* Ag2GaGeSr (I4mm): PBEsol lowest optical phonon at the zone centre (negative if imaginary) 50.20 cm⁻¹